DFT results

| Formula | Space group | Method | Remark | Result |
|---|---|---|---|---|
| P₁₀Zn₇ | Fdd2, No. 43 | r2SCAN with spin–orbit coupling | - | ni(900 K) 7e+15 cm^-3 |
| As₂BaCa | P-6m2, No. 187 | r2SCAN with spin–orbit coupling | The undoped crystal's own electrons and holes change the coefficient by 10 μV/K or more up to 10¹⁸ per cm³ at 300 K, up to 10¹⁹ at 600 K and up to 10²⁰ at 900 K, and the second set's often at heavier doping and lower temperature too. Those values, of which some even have their sign reversed, hang on the gap, and on giving electrons and holes the same relaxation time. r2SCAN usually makes a gap too narrow. HSE06 gives these bands a gap of 0.44 eV | ni(300 K) 5.4e+17 cm^-3; ni(600 K) 6.7e+18 cm^-3; ni(900 K) 2.3e+19 cm^-3 |
| HgMgSSe | R3m, No. 160 | HSE06 with spin–orbit coupling | - | ni(600 K) 2.8e+14 cm^-3; ni(900 K) 2.2e+16 cm^-3 |
| NbNiTe₅ | Cmcm, No. 63 | r2SCAN with spin–orbit coupling | The undoped crystal's own electrons and holes change the coefficient by 10 μV/K or more up to 10²¹ per cm³ at 300 K, up to 10²¹ at 600 K and up to 10²¹ at 900 K, and the second set's often at heavier doping and lower temperature too. Those values, of which some even have their sign reversed, hang on the overlap, and on giving electrons and holes the same relaxation time. r2SCAN can close a real gap. HSE06 gives these bands no gap | ni(300 K) 2.9e+21 cm^-3; ni(600 K) 2.9e+21 cm^-3; ni(900 K) 3e+21 cm^-3 |
| Bi₂Pb₂Se₅ | P-3m1, No. 164 | HSE06 with spin–orbit coupling | - | ni(300 K) 8e+15 cm^-3; ni(600 K) 7.7e+17 cm^-3; ni(900 K) 5.8e+18 cm^-3 |
| GeInSe | R-3m, No. 166 | r2SCAN with spin–orbit coupling | The undoped crystal's own electrons and holes change the coefficient by 10 μV/K or more up to 10¹⁸ per cm³ at 600 K and up to 10¹⁹ at 900 K, and the second set's often at heavier doping and lower temperature too. Those values hang on the gap, and on giving electrons and holes the same relaxation time. r2SCAN usually makes a gap too narrow. HSE06 gives these bands a gap of 0.72 eV | ni(300 K) 6e+14 cm^-3; ni(600 K) 1.1e+17 cm^-3; ni(900 K) 8.2e+17 cm^-3 |
| dysprosium oxytelluride (Dy₂O₂Te) | I4/mmm, No. 139 | r2SCAN with spin–orbit coupling | - | ni(900 K) 6.5e+16 cm^-3 |
| GeS | P21/m | HSE06 with spin–orbit coupling | - | ni(300 K) 5.9e+14 cm^-3; ni(600 K) 1.7e+17 cm^-3; ni(900 K) 1.5e+18 cm^-3 |
| Ag₄Se₄Ti | I-42m, No. 121 | HSE06 with spin–orbit coupling | - | ni(900 K) 2.4e+15 cm^-3 |
| GaAlSbAs | R3m | r2SCAN with spin–orbit coupling | The undoped crystal's own electrons and holes change the coefficient by 10 μV/K or more up to 10¹⁹ per cm³ at 300 K, up to 10¹⁹ at 600 K and up to 10²⁰ at 900 K, and the second set's often at heavier doping and lower temperature too. Those values, of which some even have their sign reversed, hang on the gap, and on giving electrons and holes the same relaxation time. r2SCAN usually makes a gap too narrow. HSE06 gives these bands a gap of 0.04 eV | ni(300 K) 2.9e+18 cm^-3; ni(600 K) 9.1e+18 cm^-3; ni(900 K) 1.8e+19 cm^-3 |
| Ba₃Bi₂O₆ | I4/mmm, No. 139 | HSE06 with spin–orbit coupling | - | ni(600 K) 7e+15 cm^-3; ni(900 K) 2.9e+17 cm^-3 |
| Ag2In2SiS6 | Cc | r2SCAN with spin–orbit coupling | - | ni(900 K) 8.8e+15 cm^-3 |
| molybdenum ditelluride (MoTe₂) | P-6m2, No. 187 | HSE06 with spin–orbit coupling | - | ni(600 K) 2.2e+15 cm^-3; ni(900 K) 2.2e+17 cm^-3 |
| N₂Sr₆Te₃ | I4/mmm, No. 139 | r2SCAN with spin–orbit coupling | The undoped crystal's own electrons and holes change the coefficient by 10 μV/K or more up to 10¹⁸ per cm³ at 900 K, and the second set's often at heavier doping and lower temperature too. Those values hang on the gap, and on giving electrons and holes the same relaxation time. r2SCAN usually makes a gap too narrow. HSE06 gives these bands a gap of 1.59 eV | ni(600 K) 6.4e+15 cm^-3; ni(900 K) 4e+17 cm^-3 |
| AgAlCdTe₃ | Cm, No. 8 | r2SCAN with spin–orbit coupling | The undoped crystal's own electrons and holes change the coefficient by 10 μV/K or more up to 10¹⁸ per cm³ at 900 K, and the second set's often at heavier doping and lower temperature too. Those values hang on the gap, and on giving electrons and holes the same relaxation time. r2SCAN usually makes a gap too narrow. HSE06 gives these bands a gap of 1.22 eV | ni(600 K) 3.5e+15 cm^-3; ni(900 K) 1.4e+17 cm^-3 |
| Cd₄HgSe₅ | R3m, No. 160 | HSE06 with spin–orbit coupling | - | ni(600 K) 2.4e+15 cm^-3; ni(900 K) 8e+16 cm^-3 |
| BaGe2As2 | P42mc | r2SCAN with spin–orbit coupling | The undoped crystal's own electrons and holes change the coefficient by 10 μV/K or more up to 10¹⁸ per cm³ at 600 K and up to 10¹⁹ at 900 K, and the second set's often at heavier doping and lower temperature too. Those values hang on the gap, and on giving electrons and holes the same relaxation time. r2SCAN usually makes a gap too narrow. HSE06 gives these bands a gap of 0.69 eV | ni(300 K) 2.4e+15 cm^-3; ni(600 K) 4.7e+17 cm^-3; ni(900 K) 3.8e+18 cm^-3 |
| In₂STe₂ | Imm2, No. 44 | HSE06 with spin–orbit coupling | - | ni(900 K) 9.8e+14 cm^-3 |
| CoTaTe₂ | P3m1, No. 156 | r2SCAN with spin–orbit coupling | The undoped crystal's own electrons and holes change the coefficient by 10 μV/K or more up to 10¹⁹ per cm³ at 600 K and up to 10²⁰ at 900 K, and the second set's often at heavier doping and lower temperature too. Those values hang on the gap, and on giving electrons and holes the same relaxation time. r2SCAN usually makes a gap too narrow. HSE06 gives these bands a gap of 0.70 eV | ni(300 K) 2.7e+16 cm^-3; ni(600 K) 4.7e+18 cm^-3; ni(900 K) 3.6e+19 cm^-3 |
| Ag₂AlBO₄ | I-4, No. 82 | r2SCAN with spin–orbit coupling | The undoped crystal's own electrons and holes change the coefficient by 10 μV/K or more up to 10¹⁸ per cm³ at 900 K, and the second set's often at heavier doping and lower temperature too. Those values hang on the gap, and on giving electrons and holes the same relaxation time. r2SCAN usually makes a gap too narrow. HSE06 gives these bands a gap of 2.44 eV; The holes are so heavy that they may hop rather than move in bands, which the calculation assumes | ni(900 K) 1.2e+17 cm^-3 |
| LiP₅ | Pna2₁, No. 33 | HSE06 with spin–orbit coupling | - | ni(900 K) 9e+14 cm^-3 |
| Cu₂Se₄SiSr | I222, No. 23 | r2SCAN with spin–orbit coupling | The undoped crystal's own electrons and holes change the coefficient by 10 μV/K or more up to 10¹⁸ per cm³ at 900 K, and the second set's often at heavier doping and lower temperature too. Those values hang on the gap, and on giving electrons and holes the same relaxation time. r2SCAN usually makes a gap too narrow. HSE06 gives these bands a gap of 1.31 eV | ni(300 K) 2.2e+13 cm^-3; ni(600 K) 3.7e+16 cm^-3; ni(900 K) 5.9e+17 cm^-3 |
| CdInSbTe | R3m, No. 160 | HSE06 with spin–orbit coupling | - | ni(300 K) 2.3e+13 cm^-3; ni(600 K) 1.8e+16 cm^-3; ni(900 K) 2.4e+17 cm^-3 |
| iron trialuminide (FeAl₃) | P4₂/mnm, No. 136 | r2SCAN with spin–orbit coupling | The undoped crystal's own electrons and holes change the coefficient by 10 μV/K or more up to 10¹⁸ per cm³ at 300 K, up to 10¹⁹ at 600 K and up to 10²⁰ at 900 K, and the second set's often at heavier doping and lower temperature too. Those values hang on the gap, and on giving electrons and holes the same relaxation time. HSE06 gives these bands a gap of 0.65 eV | ni(300 K) 2.1e+17 cm^-3; ni(600 K) 9.8e+18 cm^-3; ni(900 K) 5.3e+19 cm^-3 |
| TbS2 | P21/c | HSE06 | - | ni(600 K) 2e+15 cm^-3; ni(900 K) 1e+17 cm^-3 |
| H₉Li₅Pt₂ | I4/mcm, No. 140 | HSE06 with spin–orbit coupling | - | ni(600 K) 3.3e+16 cm^-3; ni(900 K) 7.1e+17 cm^-3 |
| titanium trisulfide (TiS₃) | P2₁/m, No. 11 | r2SCAN with spin–orbit coupling | The undoped crystal's own electrons and holes change the coefficient by 10 μV/K or more up to 10¹⁹ per cm³ at 600 K and up to 10¹⁹ at 900 K, and the second set's often at heavier doping and lower temperature too. Those values hang on the gap, and on giving electrons and holes the same relaxation time. r2SCAN usually makes a gap too narrow. HSE06 gives these bands a gap of 1.08 eV | ni(300 K) 2.9e+15 cm^-3; ni(600 K) 9.7e+17 cm^-3; ni(900 K) 9e+18 cm^-3 |
| cadmium(II) sulfide (CdS) | P6₃mc, No. 186 | r2SCAN with spin–orbit coupling | - | ni(900 K) 1.9e+15 cm^-3 |
| FePtSb₂Ti₂ | I-42d, No. 122 | HSE06 with spin–orbit coupling | - | ni(900 K) 5.3e+16 cm^-3 |
| Cu2Ga2Te3S | C2 | r2SCAN with spin–orbit coupling | The undoped crystal's own electrons and holes change the coefficient by 10 μV/K or more up to 10¹⁸ per cm³ at 900 K, and the second set's often at heavier doping and lower temperature too. Those values hang on the gap, and on giving electrons and holes the same relaxation time. r2SCAN usually makes a gap too narrow. HSE06 gives these bands a gap of 1.36 eV | ni(600 K) 1.2e+16 cm^-3; ni(900 K) 3.7e+17 cm^-3 |
| wolframite-type InVO4 | P2/c | r2SCAN with spin–orbit coupling | - | ni(900 K) 2.8e+15 cm^-3 |
| GeAs2Te4 | R-3m | r2SCAN with spin–orbit coupling | The undoped crystal's own electrons and holes change the coefficient by 10 μV/K or more up to 10¹⁸ per cm³ at 300 K, up to 10¹⁹ at 600 K and up to 10²⁰ at 900 K, and the second set's often at heavier doping and lower temperature too. Those values, of which some even have their sign reversed, hang on the gap, and on giving electrons and holes the same relaxation time. r2SCAN usually makes a gap too narrow. HSE06 gives these bands a gap of 0.31 eV | ni(300 K) 7.2e+17 cm^-3; ni(600 K) 1.1e+19 cm^-3; ni(900 K) 4.4e+19 cm^-3 |